Hg3 P8 Zn1 (C2/m, #12), +1.5% isotropic strain within the (100) plane by HSE06+D3(BJ) (remark: doubtful: a label or description may not fit the structure that was computed) → density of states within about 0.4 eV of the Fermi level 0.126 states/eV per atom
Co2 Ge1 Pt1 Sn1 (Amm2, #38), at 6 gigapascals by GGA-PBEsol → density of states within about 0.4 eV of the Fermi level 0.896 states/eV per atom, largest spin moment on one atom 1.173 μB